Experiment gives unstrained CaNb2O6 (Pbcn) a density of 4.76 g/cm³ (from XRD lattice parameters). calcium metaniobate (CaNb₂O₆) (#12) ((001) plane strained biaxially by -1%) was studied in r²SCAN, where its length of lattice vector a equals 9.890 angstrom, its unit cell dimension b equals 3.778 angstrom, its cell length c equals 7.260 angstrom, its mass density equals 4.354 g/cm3, its mean distance to the closest neighbouring atom equals 1.910 angstrom and its shortest O–X distance (X in the first shell) equals 1.809 angstrom.

Ga1 Hg1 S1 Se1 (#160) was studied in r2SCAN+D3(BJ), where its length of lattice vector a equals 3.728 angstrom, its cell length c equals 47.37 angstrom, its mass density equals 6.663 g/cm3 and its mean distance to the closest neighbouring atom equals 2.487 angstrom.

Within r²SCAN, Sn2Ge2STe3 (R3m) (+3% biaxial strain in the (0001) plane) is found to have a length of lattice vector a of 4.359 angstrom, a cell length c of 42.78 angstrom, a mass density of 5.644 g/cm3, a mean distance to the closest neighbouring atom of 2.889 angstrom, a shortest Sn–X distance (X in the first shell) of 2.778 angstrom and a longest Sn bond length in the first coordination shell of 3.413 angstrom.

Within r2SCAN+D3(BJ), As5 P3 (#156) (+1% uniaxial strain parallel to [11-20]) is found to have a length of lattice vector a of 6.953 angstrom, a cell length c of 4.429 angstrom, a mass density of 4.161 g/cm3, a mean distance to the closest neighbouring atom of 2.382 angstrom, a shortest As–X distance (X in the first shell) of 2.364 angstrom and a longest As bond length in the first coordination shell of 2.475 angstrom.

Ba3 Mo1 O6 (#12) ((001) plane strained biaxially by +0.75%) was studied in r²SCAN, where its length of lattice vector a equals 10.58 angstrom, its unit cell dimension b equals 6.137 angstrom, its cell length c equals 6.300 angstrom, its mass density equals 5.910 g/cm3, its mean distance to the closest neighbouring atom equals 2.149 angstrom and its shortest O–X distance (X in the first shell) equals 1.930 angstrom.

Within HSE, YSc2AlN4 (R-3m) (+0.8% biaxial strain in the (10-10) plane) is found to have a length of lattice vector a of 3.174 angstrom, a cell length c of 31.25 angstrom, a mass density of 4.754 g/cm3, a mean distance to the closest neighbouring atom of 2.212 angstrom, a shortest Al–X distance (X in the first shell) of 2.128 angstrom and a longest Al bond length in the first coordination shell of 2.175 angstrom.

Within r2SCAN+D3(BJ), TaWSe3S (Pm) (-0.75% biaxial strain in the (001) plane) is found to have a length of lattice vector a of 5.760 angstrom, a unit cell dimension b of 3.323 angstrom, a cell length c of 6.617 angstrom, a mass density of 8.669 g/cm3, a mean distance to the closest neighbouring atom of 2.484 angstrom and a shortest Ta–X distance (X in the first shell) of 2.429 angstrom.

Ba1 La1 Te2 (#166) ((0001) plane strained biaxially by -1%) was studied in r²SCAN, where its length of lattice vector a equals 4.681 angstrom, its cell length c equals 24.02 angstrom, its mass density equals 5.807 g/cm3, its mean distance to the closest neighbouring atom equals 3.319 angstrom, its shortest La–X distance (X in the first shell) equals 3.272 angstrom and its longest La bond length in the first coordination shell equals 3.272 angstrom.

BaAg2O2 (I41/amd) was studied in HSE, where its length of lattice vector a equals 5.930 angstrom, its cell length c equals 10.72 angstrom, its mass density equals 6.786 g/cm3 and its mean distance to the closest neighbouring atom equals 2.173 angstrom.

Within r²SCAN, Mg1 Sn2 Y1 (#139) is found to have a length of lattice vector a of 4.560 angstrom, a cell length c of 9.442 angstrom, a mass density of 5.930 g/cm3 and a mean distance to the closest neighbouring atom of 3.225 angstrom.

Within HSE, Al1 B1 Ga4 N6 (#146) is found to have a length of lattice vector a of 5.313 angstrom, a cell length c of 14.93 angstrom, a mass density of 5.472 g/cm3, a mean distance to the closest neighbouring atom of 1.778 angstrom, a shortest Ga–X distance (X in the first shell) of 1.876 angstrom and a longest Ga bond length in the first coordination shell of 1.985 angstrom.

Within r²SCAN, ordered Mg₀.₅Zn₀.₅Se (#166) is found to have a length of lattice vector a of 3.817 angstrom, a cell length c of 18.67 angstrom, a mass density of 5.237 g/cm3, a mean distance to the closest neighbouring atom of 2.684 angstrom, a shortest Zn–X distance (X in the first shell) of 2.669 angstrom and a longest Zn bond length in the first coordination shell of 2.669 angstrom.

Al2 As5 Ga2 In1 (#119) (+1.5% uniaxial strain parallel to [110]) was studied in HSE, where its length of lattice vector a equals 4.095 angstrom, its cell length c equals 28.77 angstrom, its mass density equals 4.701 g/cm3, its mean distance to the closest neighbouring atom equals 2.488 angstrom, its shortest Ga–X distance (X in the first shell) equals 2.473 angstrom and its longest Ga bond length in the first coordination shell equals 2.483 angstrom.

As2 Na2 Th1 (#164) was studied in r²SCAN, where its length of lattice vector a equals 4.489 angstrom, its cell length c equals 7.558 angstrom, its mass density equals 5.388 g/cm3 and its mean distance to the closest neighbouring atom equals 2.924 angstrom.

Within HSE, Ca2 Ga1 In3 Te8 (#6) ((010) plane strained biaxially by +2.4%) is found to have a length of lattice vector a of 6.900 angstrom, a unit cell dimension b of 11.45 angstrom, a cell length c of 6.981 angstrom, a mass density of 5.114 g/cm3, a mean distance to the closest neighbouring atom of 2.834 angstrom and a shortest Ca–X distance (X in the first shell) of 3.346 angstrom.

Within r2SCAN+D3(BJ), As1 P1 (#164) (at 4 GPa) is found to have a length of lattice vector a of 3.378 angstrom, a cell length c of 7.967 angstrom, a mass density of 4.468 g/cm3, a mean distance to the closest neighbouring atom of 2.347 angstrom, a shortest P–X distance (X in the first shell) of 2.347 angstrom and a longest P bond length in the first coordination shell of 2.347 angstrom.